Relaxed structures from a DFT study of the reaction Ga(C2H5)3(g) → Ga(C2H5)2* + C2H5* (dissociative adsorption; Ga(C2H5)2 goes to the P atom and C2H5 to the Ga atom) at two bonded surface atoms (bare Ga and bare P) on clean GaP(110)

They can include metastable forms, forms that only their symmetry keeps from distorting, and reference structures, such as a clean host or a free molecule. Many lattices were held, and may come from another functional. Learned potentials proposed many of the starting structures, and made any amorphous part.

A slab (6 C, 31 Ga, 27 H and 30 P atoms), relaxed in r2SCAN+rVV10 with the first 24 atoms held:
94
Lattice="11.5332 0 0 0 10.8736 0 0 0 27.5" pbc="T T F"
H 1.922 3.625 6
H 5.767 3.625 6
H 9.611 3.625 6
H 1.922 9.062 6
H 5.767 9.062 6
H 9.611 9.062 6
H 0 0.534 6.114
H 3.844 0.534 6.114
H 7.689 0.534 6.114
H 0 5.97 6.114
H 3.844 5.97 6.114
H 7.689 5.97 6.114
P 0 1.359 7.282
P 3.844 1.359 7.282
P 7.689 1.359 7.282
Ga 1.922 2.718 7.282
Ga 5.767 2.718 7.282
Ga 9.611 2.718 7.282
P 0 6.796 7.282
P 3.844 6.796 7.282
P 7.689 6.796 7.282
Ga 1.922 8.155 7.282
Ga 5.767 8.155 7.282
Ga 9.611 8.155 7.282
P 1.925 4.018 9.209
P 5.767 3.999 9.233
P 9.609 4.009 9.222
Ga 3.856 5.37 9.175
Ga 7.684 5.368 9.177
Ga 11.529 5.37 9.173
P 1.923 9.451 9.216
P 5.769 9.451 9.218
P 9.607 9.455 9.211
Ga 3.848 10.81 9.178
Ga 7.687 10.816 9.178
Ga 11.531 10.808 9.174
P 3.848 1.281 11.129
P 7.687 1.278 11.127
P 11.531 1.28 11.12
Ga 1.92 2.643 11.094
Ga 9.604 2.649 11.129
P 3.852 6.711 11.123
P 7.693 6.708 11.127
P 11.521 6.721 11.112
Ga 1.924 8.069 11.101
Ga 5.775 8.08 11.113
Ga 9.603 8.092 11.108
Ga 5.775 2.654 11.163
P 1.915 4.077 12.984
P 1.92 9.448 13.032
P 5.791 9.454 13.044
P 9.6 9.476 13.03
P 5.778 3.981 13.098
P 9.603 4.012 13.065
Ga 3.892 5.376 13.105
Ga 7.666 5.376 13.113
Ga 11.505 5.398 13.091
Ga 0.002 10.813 13.089
Ga 3.858 10.77 13.064
Ga 7.685 10.87 13.135
Ga 1.828 2.369 14.499
Ga 1.918 7.689 14.533
Ga 9.61 7.73 14.544
Ga 9.584 2.254 14.595
Ga 5.771 7.719 14.586
P 3.854 1.334 14.944
Ga 5.898 2.686 15.084
P 0.014 1.14 15.153
P 7.685 1.129 15.178
P 3.839 6.573 15.153
P 7.702 6.586 15.163
P 11.525 6.578 15.155
H 5.623 9.619 16.216
C 5.671 3.577 16.847
H 4.656 3.987 16.884
H 6.357 4.428 16.908
Ga 3.289 0.54 17.077
H 3.311 8.893 17.113
C 5.411 9.39 17.272
H 5.71 8.354 17.473
H 1.807 2.574 17.551
C 3.944 9.637 17.615
H 6.087 10.039 17.838
H 5.353 1.663 17.879
H 6.973 2.298 18.04
C 5.924 2.602 17.99
C 2.263 1.806 18.185
H 0.436 0.645 18.449
H 3.769 9.507 18.688
H 3.003 2.325 18.807
H 5.644 3.018 18.965
C 1.209 1.123 19.057
H 1.651 0.35 19.694
H 0.71 1.84 19.716

A slab (6 C, 31 Ga, 27 H and 30 P atoms), relaxed in r2SCAN+rVV10 with the first 24 atoms held:
94
Lattice="11.5332 0 0 0 10.8736 0 0 0 27.5" pbc="T T F"
H 1.922 3.625 6
H 5.767 3.625 6
H 9.611 3.625 6
H 1.922 9.062 6
H 5.767 9.062 6
H 9.611 9.062 6
H 0 0.534 6.114
H 3.844 0.534 6.114
H 7.689 0.534 6.114
H 0 5.97 6.114
H 3.844 5.97 6.114
H 7.689 5.97 6.114
P 0 1.359 7.282
P 3.844 1.359 7.282
P 7.689 1.359 7.282
Ga 1.922 2.718 7.282
Ga 5.767 2.718 7.282
Ga 9.611 2.718 7.282
P 0 6.796 7.282
P 3.844 6.796 7.282
P 7.689 6.796 7.282
Ga 1.922 8.155 7.282
Ga 5.767 8.155 7.282
Ga 9.611 8.155 7.282
P 1.922 4.013 9.218
P 5.768 4.016 9.215
P 9.611 4.013 9.217
Ga 0 5.375 9.181
Ga 3.844 5.375 9.177
Ga 7.691 5.376 9.181
P 1.922 9.447 9.219
P 5.767 9.447 9.221
P 9.611 9.448 9.221
Ga 0.001 10.807 9.176
Ga 3.844 10.806 9.174
Ga 7.689 10.807 9.175
P 3.845 1.282 11.12
P 7.692 1.274 11.125
P 11.531 1.274 11.127
Ga 1.916 2.646 11.117
Ga 5.775 2.645 11.108
Ga 9.611 2.651 11.117
P -0.001 6.716 11.131
P 3.844 6.714 11.121
P 7.691 6.717 11.131
Ga 1.921 8.08 11.12
Ga 5.768 8.079 11.122
Ga 9.612 8.087 11.128
P 1.922 4.042 13.032
P 5.769 4.043 13.022
P 9.611 4.05 13.033
P 1.919 9.431 13.048
Ga 0.003 5.417 13.135
Ga 3.845 5.411 13.117
Ga 7.687 5.418 13.135
P 5.771 9.43 13.051
P 9.612 9.458 13.065
Ga 0.012 10.812 13.106
Ga 3.846 10.776 13.059
Ga 7.679 10.81 13.103
Ga 5.835 2.324 14.549
Ga 9.613 2.303 14.536
Ga 1.864 2.326 14.57
Ga 9.61 7.712 14.603
Ga 1.919 7.795 14.734
Ga 5.763 7.787 14.73
P 3.85 1.218 15.05
P 7.709 1.148 15.159
P 11.515 1.15 15.163
P 3.842 6.551 15.151
P 7.692 6.577 15.198
P 11.527 6.575 15.196
H 1.769 9.762 15.848
H 5.861 9.701 15.897
H 2.599 8.461 16.82
C 2.166 9.476 16.838
C 5.477 9.478 16.911
H 5.087 8.449 16.958
Ga 3.821 10.634 17.109
H 3.092 2.889 17.479
H 0.242 8.861 17.695
H 7.438 8.997 17.77
C 1.065 9.561 17.887
C 6.589 9.671 17.935
H 0.636 10.565 17.921
H 6.974 10.694 17.907
H 1.755 1.908 18.083
C 2.765 2.263 18.319
C 3.734 1.109 18.567
H 4.742 1.491 18.763
H 1.457 9.334 18.883
H 6.218 9.485 18.947
H 2.678 2.929 19.185
H 3.436 0.561 19.471

A slab (6 C, 31 Ga, 27 H and 30 P atoms), relaxed in r2SCAN+rVV10 with the first 24 atoms held:
94
Lattice="11.5332 0 0 0 10.8736 0 0 0 27.5" pbc="T T F"
H 1.922 3.625 6
H 5.767 3.625 6
H 9.611 3.625 6
H 1.922 9.062 6
H 5.767 9.062 6
H 9.611 9.062 6
H 0 0.534 6.114
H 3.844 0.534 6.114
H 7.689 0.534 6.114
H 0 5.97 6.114
H 3.844 5.97 6.114
H 7.689 5.97 6.114
P 0 1.359 7.282
P 3.844 1.359 7.282
P 7.689 1.359 7.282
Ga 1.922 2.718 7.282
Ga 5.767 2.718 7.282
Ga 9.611 2.718 7.282
P 0 6.796 7.282
P 3.844 6.796 7.282
P 7.689 6.796 7.282
Ga 1.922 8.155 7.282
Ga 5.767 8.155 7.282
Ga 9.611 8.155 7.282
P 1.922 4.016 9.213
P 5.768 4.013 9.218
P 9.61 4.013 9.216
Ga 3.846 5.375 9.177
Ga 7.69 5.376 9.181
Ga 11.531 5.376 9.18
P 1.923 9.447 9.219
P 5.768 9.446 9.221
P 9.61 9.447 9.222
Ga 0 10.805 9.174
Ga 3.845 10.805 9.173
Ga 7.688 10.807 9.176
P 3.845 1.281 11.119
P 7.692 1.272 11.129
P 11.53 1.271 11.124
Ga 1.914 2.643 11.103
Ga 5.775 2.644 11.115
Ga 9.611 2.649 11.116
P 3.845 6.714 11.12
P 7.69 6.716 11.131
P 11.531 6.718 11.128
Ga 1.922 8.079 11.12
Ga 5.768 8.081 11.124
Ga 9.609 8.088 11.13
P 1.92 4.045 13.013
P 5.769 4.039 13.031
P 9.612 4.05 13.029
P 1.92 9.429 13.049
Ga 0.002 5.42 13.131
Ga 3.845 5.407 13.113
Ga 7.686 5.415 13.135
P 5.77 9.429 13.053
P 9.611 9.458 13.067
Ga 0.013 10.809 13.103
Ga 3.845 10.777 13.058
Ga 7.678 10.812 13.114
Ga 1.856 2.328 14.539
Ga 9.615 2.306 14.532
Ga 5.831 2.327 14.572
Ga 9.61 7.71 14.602
Ga 1.926 7.786 14.729
Ga 5.766 7.787 14.735
P 3.84 1.224 15.048
P 3.843 6.543 15.148
P 7.714 1.154 15.169
P 11.519 1.151 15.156
P 7.695 6.572 15.197
P 11.529 6.576 15.195
H 5.954 9.805 15.846
H 1.855 9.691 15.884
H 5.108 8.479 16.768
C 5.54 9.494 16.819
C 2.229 9.468 16.903
H 2.625 8.443 16.953
Ga 3.878 10.637 17.103
H 4.605 2.882 17.489
H 7.46 8.873 17.681
H 0.261 8.982 17.744
C 6.623 9.552 17.889
C 1.108 9.658 17.917
H 0.72 10.679 17.889
H 7.037 10.56 17.966
H 5.931 1.909 18.127
C 4.916 2.261 18.339
C 3.947 1.103 18.569
H 2.935 1.482 18.753
H 6.221 9.282 18.87
H 1.471 9.47 18.932
H 4.979 2.93 19.204
H 4.233 0.552 19.475

A slab (6 C, 31 Ga, 27 H and 30 P atoms), relaxed in r2SCAN+rVV10 with the first 24 atoms held:
94
Lattice="11.5332 0 0 0 10.8736 0 0 0 27.5" pbc="T T F"
H 1.922 3.625 6
H 5.767 3.625 6
H 9.611 3.625 6
H 1.922 9.062 6
H 5.767 9.062 6
H 9.611 9.062 6
H 0 0.534 6.114
H 3.844 0.534 6.114
H 7.689 0.534 6.114
H 0 5.97 6.114
H 3.844 5.97 6.114
H 7.689 5.97 6.114
P 0 1.359 7.282
P 3.844 1.359 7.282
P 7.689 1.359 7.282
Ga 1.922 2.718 7.282
Ga 5.767 2.718 7.282
Ga 9.611 2.718 7.282
P 0 6.796 7.282
P 3.844 6.796 7.282
P 7.689 6.796 7.282
Ga 1.922 8.155 7.282
Ga 5.767 8.155 7.282
Ga 9.611 8.155 7.282
P 1.921 4.015 9.214
P 5.768 4.014 9.217
P 9.61 4.012 9.217
Ga 3.845 5.374 9.176
Ga 7.69 5.376 9.18
Ga 11.53 5.375 9.18
P 1.922 9.446 9.219
P 5.767 9.448 9.219
P 9.61 9.447 9.222
Ga 0 10.806 9.175
Ga 3.843 10.805 9.173
Ga 7.689 10.807 9.176
P 3.843 1.281 11.118
P 7.693 1.27 11.13
P 11.531 1.272 11.126
Ga 1.914 2.645 11.107
Ga 5.775 2.64 11.109
Ga 9.611 2.648 11.117
P 3.845 6.713 11.12
P 7.689 6.715 11.131
P 11.53 6.718 11.128
Ga 1.921 8.079 11.119
Ga 5.767 8.081 11.12
Ga 9.609 8.087 11.129
P 1.92 4.048 13.018
P 5.766 4.028 13.027
P 9.614 4.046 13.031
P 1.92 9.429 13.045
P 5.769 9.443 13.049
Ga 0.001 5.422 13.132
Ga 3.848 5.405 13.114
Ga 7.685 5.402 13.128
P 9.613 9.458 13.067
Ga 0.014 10.811 13.107
Ga 3.839 10.783 13.062
Ga 7.683 10.812 13.117
Ga 1.859 2.334 14.548
Ga 9.61 2.302 14.539
Ga 5.828 2.317 14.57
Ga 9.609 7.706 14.598
Ga 5.756 7.752 14.661
Ga 1.92 7.809 14.75
P 3.834 1.221 15.063
P 3.843 6.545 15.149
P 7.71 1.146 15.175
P 11.519 1.156 15.162
P 7.685 6.573 15.186
P 11.527 6.574 15.191
H 1.768 9.766 15.817
H 5.436 9.248 16.079
H 2.644 8.46 16.762
C 2.127 9.432 16.805
C 5.392 9.634 17.128
H 6.286 10.259 17.219
Ga 3.69 10.701 17.171
H 0.169 8.742 17.527
C 0.989 9.411 17.816
H 0.566 10.412 17.94
H 4.542 7.83 18.025
H 6.304 7.865 18.058
C 5.408 8.492 18.138
H 2.385 1.688 18.333
H 4.103 2.045 18.363
C 3.371 1.244 18.523
H 1.347 9.078 18.794
H 5.38 8.888 19.158
C 3.455 0.731 19.962
H 4.446 0.322 20.184
H 2.728 10.81 20.155
H 3.265 1.525 20.694
